DFT results

r2SCAN+rVV10//rev-vdW-DF2 run on CH3NCH2* + O* → CH3NCH* + OH* on Mo(111) (remark: the same calculation in rev-vdW-DF2 missed its lab check) finished: activation barrier from the separately adsorbed reactants = 1.09 eV
transition-state theory on HSE06-D3(BJ)//r2SCAN+rVV10 run on amorphous Al2O3 with 7.2 OH per nm², bis(cyclopentadienyl)dihydridomolybdenum adsorbed on a full inhibitor layer of acetic acid (bound by AcOH + OH* → C2H3O2* + H2O; 5.4 per nm²), less one molecule per cell,, 1.11 nm² cell, gas at 10 Pa (remark: not checked against measurements; one patch of a glass that a learned potential made; the reference layer relaxed to a lower form; the slab has a lower form; with estimated vibrations) finished: log10 of the equilibrium fractional coverage by the intact molecule, ignoring reactions (250 °C) = -5.7
B2GP-PLYP-D3(BJ)//ωB97X-D3(BJ) run on the gas-phase dissociative electron attachment e⁻ + CFClBr2 → CFBr2 + Cl⁻ (remark: not checked against measurements) finished: thermochemical threshold energy at 0 K = -0.42 eV
ωB97M-V//PBE0-D3(BJ) run on gas-phase reaction Zr(OMe)4(CO) → Zr(OMe)4 + CO (remark: not checked against measurements) finished: bond dissociation enthalpy at 298 K = 7.8 kJ/mol, Gibbs energy of reaction at 298 K and 1 bar = -23 kJ/mol, Gibbs energy of reaction at 500 K and 1 bar = -46 kJ/mol, Gibbs energy of reaction at 700 K and 1 bar = -69 kJ/mol
ωB97M-V//ωB97X-D3(BJ) run on gaseous TeO2(OH), name: hydroxodioxotellurium (remark: not checked against measurements) finished: vertical ionization energy = 10.60 eV, adiabatic ionization energy (the cation is rearranged) = 9.29 eV, vertical electron affinity = 3.57 eV, adiabatic electron affinity = 3.97 eV, anion vertical detachment energy = 4.18 eV
optB88-vdW on rev-vdW-DF2 geometries run on bare Cu(100), ordered monolayer of the phosphonic acid C2H7O3P (R-PO(OH)2 → RPO3H* + ½ H2, R = ethyl), 4.51 molecules per nm², 2 per cell (remark: not checked against measurements) finished: reaction energy per molecule (from the uncoated surface and the gas, negative if favourable) = -1.97 eV
HSE06 hybrid DFT run on HfSiO4 [I4_1/amd, No. 141], vacant oxygen site (VO), most stable geometry for each charge state (remark: not checked against measurements) finished: transition level above valence band (+2/0) = 3.36 eV, pressure coefficient of the transition level's height above the valence band (+2/0) = -17 meV/GPa, pressure coefficient of the transition level's depth below the conduction band (+2/0) = 42 meV/GPa
DFT (PBEsol) run on Q³ α-cristobalite SiO2(101) surface (4.9 SiOH nm⁻²), band of the bend of OH bonded to two Hf (the higher in wavenumber of 2 such; one mode per cell) at the reacting site after the step Hf-O-H* + HfCl4 → Hf-O-HfCl3* + HCl (earlier: HfCl4 binds at O-H and loses Cl as HCl, then H2O replaces the grafted group's Cl with OH, releasing HCl (three times)), computational cell 1.6 nm² in area (remark: not checked against measurements; the product may have lower forms; rough, from few k-points) finished: infrared intensity (per cell, summed over both in-plane directions) = 380 km/mol
RPBE//rev-vdW-DF2 run on H atom transfer from adsorbed AlHF to the Al-terminated Al3Ti(110) surface, leaving AlF* finished: activation barrier from the adsorbed reactant = 0.35 eV
r2SCAN+rVV10 run on wurtzite ZnO containing 8.33 at.% calcium relative to total cations, relaxed lattice parameters and positions (zero stress), one Zn44Ca4O48 SQS, no configurational averaging finished: mean Bader charge of Zn = 1.28 e, mean Bader charge of Ca = 1.54 e, mean Bader charge of O = -1.30 e
scalar-relativistic CCSD(T) run on an isolated pair of neutral Zn and Bi atoms, lowest electronic state found, classical scattering by the repulsive part of the potential, by centre-of-mass energy (remark: not checked against measurements) finished: momentum-transfer cross section (at 100 eV) = 4.82 Å², momentum-transfer cross section (at 300 eV) = 3.14 Å²
ωB97M-V//ωB97X-D3(BJ) run on gaseous InMe(hfac)⁻, singlet, anion of: (hexafluoroacetylacetonato)(methyl)indium finished: electronic energy of the triplet relative to the singlet = 0.60 eV
HSE06-D3(BJ)//r2SCAN+rVV10 with a CCSD(T) cluster correction run on 2×1-reconstructed silicon (100) surface with each dimer capped by one OH and one H, every OH at the same end along the row, reaction O-H* + SiH3(NiPr2) → O-SiH3* + HNiPr2 (first ligand exchange), simulation box cross-sectional area: 1.18 nm2 (remark: r2SCAN+rVV10 missed its lab check on barriers) finished: activation barrier (from the adsorbed state) = 0.39 eV, transition-state energy (relative to the separated reactants) = -0.30 eV, reverse barrier (from the adsorbed products) = 0.91 eV, overall barrier (largest rise from any state to a later one, desorption included) = 0.39 eV
rev-vdW-DF2 run on PCl3 adsorbed on bare C54-TiSi2(001), coverage 0.64 per nm², reacted: split into P (on Si and Ti) and 3 × Cl (on Ti), 3 P-Cl bonds opened (remark: not checked against measurements; the thin slab distorts; the surface is metastable, as it has a lower form; other products may be lower) finished: reactive adsorption energy from the gas (negative if exothermic) = -7.13 eV
transition-state theory with Eckart tunneling on ωB97M-V//ωB97X-D3(BJ) run on gas-phase reaction SiCl(CH3)3 + Si(O)(OSiH3)3 → SiCl(CH2)(CH3)2 + Si(OH)(OSiH3)3, second reactant: a molecular model of a non-bridging oxygen, which is an Si-O radical; surface modeled: silica (remark: not checked against measurements; overstated, as the saddle lies below the reactants) finished: log10 of the reaction probability per collision (100 °C, high-pressure limit) = -5.6, log10 of the reaction probability per collision (200 °C, high-pressure limit) = -6.0, log10 of the reaction probability per collision (300 °C, high-pressure limit) = -6.2, log10 of the reaction probability per collision (400 °C, high-pressure limit) = -6.3
r2SCAN meta-GGA run on a-In-Zn-O (cation ratio In:Zn = 1:3), O atom (bonded to 1 In and 3 Zn; to 1 In and 4 Zn without the defect; 3.22 Å from the defect) at an O vacancy (charge +2; the missing O was bonded to 2 In and 2 Zn; nearest metals In at 1.6 Å, Zn at 2.8 Å, In at 2.8 Å, Zn at 3.2 Å and Zn at 3.2 Å) (remark: such values missed their lab check; a learned potential made the glass; includes a lasting rearrangement of the glass) finished: quadrupole coupling C_Q of ¹⁷O = -2.20 MHz, field-gradient asymmetry η = 0.42
r2SCAN+rVV10 run on amorphous hydrogenated silicon with 10 at.% hydrogen content (simulated as H12Si108), one NH3 molecule, in one cell's bottleneck (nearest atom of the empty glass 1.72 Å from its center), at the TS, where the tightest contact is H···H at 1.70 Å (remark: a learned potential made the glass; for the intact gas, which may also react with the glass; what the saddle joins is unconfirmed; a lower path may be missing; the top is approximate, as no saddle converged) finished: harmonic wavenumber of the guest with the glass held still (7th highest mode) = 480 cm-1, harmonic wavenumber of the guest with the glass held still (8th highest mode) = 370 cm-1, harmonic wavenumber of the guest with the glass held still (9th highest mode) = 330 cm-1, harmonic wavenumber of the guest with the glass held still (10th highest mode) = 240 cm-1, harmonic wavenumber of the guest with the glass held still (11th highest mode) = 190 cm-1
transition-state theory on r2SCAN+rVV10 run on Si32P4O74 supercell representing PSG with Si/P = 8, reaction Si-O + H2O → Si-OH + H-O of one molecule with one Si-O bond, for one 1.62 Å Si–O bond chosen for its low-energy transition state, attacked Si coordinated by 4 O, leaving O by 2 Si, Si–O–Si angle 132° (remark: not checked against measurements; the glass is a bond-switching model; no tunnelling or back reaction) finished: log10 of the prefactor in s⁻¹ (including the zero-point term, 900 °C) = 13.5
r2SCAN meta-GGA run on m-ZrO2, nitrogen–vacancy complex (NO–VO), most stable configuration on the diffusion path (remark: a rival form or path lies close; not checked against measurements) finished: lowest principal value of the elastic dipole (positive if it expands the crystal) (charge +1, Fermi level at the valence band top) = -2.7 eV, middle principal value of the elastic dipole (positive if it expands the crystal) (charge +1, Fermi level at the valence band top) = 2.5 eV, highest principal value of the elastic dipole (positive if it expands the crystal) (charge +1, Fermi level at the valence band top) = 3.1 eV
HSE06-D3(BJ)//r2SCAN+rVV10 run on NiCl2(10-14) slab with one more NiCl2 unit, reaction Ni(acac)* + Cl* + Hacac(g) → Ni(acac)2* + HCl(g) at the added Ni atom (originally bonded to 4 Cl), periodic surface cell, 1.44 nm² in area (remark: not checked against measurements) finished: reaction energy of the ligand's uptake = -0.09 eV
DD-RSH-CAM run on tetragonal PbTiO3, ruthenium substitutional on lead (RuPb) finished: zero phonon line (electron capture at charge +1) = 2.03 eV, relaxation energy (electron capture at charge +1) = 1.02 eV, mean phonon energy (electron capture at charge +1) = 74 meV, lower bound on the Huang Rhys factor (electron capture at charge +1) = 13.7, classical barrier to nonradiative capture (electron capture at charge +1) = 0.25 eV, emission peak if radiative (electron capture at charge +1) = 1.01 eV
r2SCAN+rVV10 run on single Ni atom on freestanding 1H-WSe2 monolayer with one Se vacancy in the top Se layer, adsorption site on approach from below (remark: this method missed its lab check) finished: height above the sheet's mid-plane = -2.56 Å
r2SCAN meta-GGA run on wurtzite AlN, arsenic substitutional on aluminum (AsAl), charge 0, atom: As with 3 N at 1.93 to 1.94 Å, part of the defect finished: Bader charge of As (ground state) = 1.26 e
HISS run on an O vacancy near the interface of amorphous Al2O3 on amorphous InGa3Zn2O8, 3.0 Å into the amorphous Al2O3 from interface 1, at a site bonded to 3 Al (remark: one site in one model; a metastable level in HSE06; a nearby site is lower; a lower state of another sort isn't counted; a lower structure may be missing; the same calculation in HSE06 missed its lab check) finished: transition level above valence band of amorphous InGa3Zn2O8 (+2/+1) = 3.70 eV
r2SCAN meta-GGA run on a-In-Zn-O (cation ratio In:Zn = 1:5), Zn atom (bonded to 4 O; 2.26 Å from the defect) at an O vacancy holding one H (charge +1; as H on metal; the missing O was bonded to 1 In and 4 Zn; nearest metals Zn at 1.8 Å, Zn at 2.2 Å, In at 2.2 Å, Zn at 2.6 Å and Zn at 2.7 Å) (remark: such values missed their lab check; a learned potential made the glass; the sign means little, as η is near 1) finished: quadrupole coupling C_Q of ⁶⁷Zn = 9.0 MHz, field-gradient asymmetry η = 0.97
ωB97X-D3(BJ) run on gaseous RuCp(allyl)(CO)⁻, doublet, rearranged, anion of: (allyl)(carbonyl)(cyclopentadienyl)ruthenium (remark: the ion is at best metastable) finished: Hirshfeld charge on the Ru atom = 0.23 e, Hirshfeld spin population on the Ru atom = 0.78
r2SCAN-D4//ωB97X-D3(BJ) run on gas-phase dissociative electron attachment e⁻ + Zn(MeCp)2 → Zn(MeCp) + MeCp⁻ (remark: not checked against measurements) finished: thermochemical threshold energy at 0 K = 0.85 eV
RPBE//r2SCAN+rVV10 run on anatase TiO2(101) after O-to-Br exchange of 5.2 O atoms/nm² (2 Br per O removed), starting from the clean surface, removal of one surface atom as TiBr4(g), periodic surface cell, 1.16 nm² in area (remark: not checked against measurements; a rebuilt layer, which a real surface needn't reach; an upper bound) finished: removal energy (at the easiest site found, with any ligands taken from the surface) = 0.52 eV
PBE0-D3(BJ)//ωB97X-D3(BJ) run on gas-phase dissociation Ti(OEt)4 → Ti(OEt)3 + OEt (remark: not checked against measurements; a structure keeps a stray imaginary mode) finished: bond dissociation energy at 0 K = 3.83 eV
r2SCAN+rVV10//rev-vdW-DF2 run on reaction Ru(Me-amd)2(CO)2* → Ru(Me-amd)(CO)2* + Me-amd* on Al-terminated RuAl(100), Me-amd: N,N'-dimethylacetamidinate (remark: this method puts whole depositions too far uphill) finished: reaction energy (each species adsorbed separately) = -3.81 eV
ωB97M-V//ωB97X-D3(BJ) run on gas-phase dissociative ionization e⁻ + Y(MeCp) → Y⁺ + MeCp + 2 e⁻ (remark: not checked against measurements; a ground state's spin is unsure; spin-contaminated) finished: thermochemical threshold energy at 0 K = 10.14 eV
TASK run on Ga dangling bond (backed by three As) with added H near the interface of HfO2 on GaAs(110), GaAs side, 0.9 Å from interface 1, i.e. the upper (110) face of GaAs meeting HfO2 (remark: one site in one model; a lower structure may be missing; the same calculation in HSE06 missed its lab check) finished: transition level above valence band of GaAs (0/-2) = 1.37 eV